With r2SCAN+rVV10 with HSE06 band edges, we obtain for R-3m KPrTe2(0001) on F-43m GaAs(111)B, fit 2 (remark: 4f levels left out) a valence band step from GaAs to KPrTe2 of -0.497 eV and a conduction band step from GaAs to KPrTe2 of -0.202 eV.

Calculations on YNiBi(110) [F-43m] on ZnSnSb2(110) [I-42d] with r2SCAN+rVV10 with HSE06 band edges yield a valence band step from ZnSnSb2 to YNiBi of 0.371 eV and a conduction band step from ZnSnSb2 to YNiBi of 0.228 eV.

Calculations on KTaO3(110) [Pm-3m] on CuGaSe2(101) [I-42d], lattice match 2 with r2SCAN+rVV10 with HSE06 band edges yield a valence band step from CuGaSe2 to KTaO3 of -2.94 eV and a conduction band step from CuGaSe2 to KTaO3 of -0.876 eV.

With r2SCAN+rVV10 with HSE06 band edges, we obtain for Cu2ZnSiS4(010) [Pmn21] on InSe(0001) [P-6m2] a valence band step from InSe to Cu2ZnSiS4 of -0.123 eV and a conduction band step from InSe to Cu2ZnSiS4 of 1.48 eV.

With r2SCAN+rVV10 with HSE06 band edges, we obtain for HfO2(010) [Pbca] on BaMoO4(101) [I41/a] a valence band step from BaMoO4 to HfO2 of 1.19 eV and a conduction band step from BaMoO4 to HfO2 of 1.67 eV.

Calculations on BaO(100) [Fm-3m] on Ca4Al6O13(100) [I-43m] with r2SCAN+rVV10 with HSE06 band edges yield a valence band step from Ca4Al6O13 to BaO of 1.69 eV and a conduction band step from Ca4Al6O13 to BaO of -0.684 eV.

Calculations on MgI2(0001) [P-3m1] on BaMoO4(112) [I41/a] with r2SCAN+rVV10 with HSE06 band edges yield a valence band step from BaMoO4 to MgI2 of 1.26 eV and a conduction band step from BaMoO4 to MgI2 of -0.130 eV.

With r2SCAN+rVV10 with HSE06 band edges, we obtain for CaSe(100) [Fm-3m] on La4O4Se3(010) [Amm2], lattice match 2 a valence band step from La4O4Se3 to CaSe of 0.0881 eV and a conduction band step from La4O4Se3 to CaSe of 0.706 eV.

Calculations on P63mc KSnAs(10-10) on Fm-3m GeTe(100) with r2SCAN+rVV10 with HSE06 band edges yield a valence band step from GeTe to KSnAs of 0.467 eV and a conduction band step from GeTe to KSnAs of 1.05 eV.

Calculations on BaTiO3(110) [P4mm] on AuBr(001) [P42/ncm] with r2SCAN+rVV10 with HSE06 band edges yield a valence band step from AuBr to BaTiO3 of -0.914 eV and a conduction band step from AuBr to BaTiO3 of -0.134 eV.

Calculations on InSe(0001) [P63/mmc] on PbBrF(001) [P4/nmm] with r2SCAN+rVV10 with HSE06 band edges yield a valence band step from PbBrF to InSe of 1.90 eV and a conduction band step from PbBrF to InSe of -0.241 eV.

Calculations on PbTi3O7(001) [P21/m] on NaYS2(0001) [R-3m] with r2SCAN+rVV10 with HSE06 band edges yield a valence band step from NaYS2 to PbTi3O7 of -0.975 eV and a conduction band step from NaYS2 to PbTi3O7 of -0.870 eV.